C<sub>8</sub>H<sub>10</sub>Ag<sub>2</sub>N<sub>6</sub>O<sub>4</sub>S [C2/c] was studied in r²SCAN+rVV10, where its energy above hull (E<sub>hull</sub>) equals 191 meV per atom, its cohesion energy equals 4.65 eV/atom and its theoretical density equals 2.81 g cm⁻³.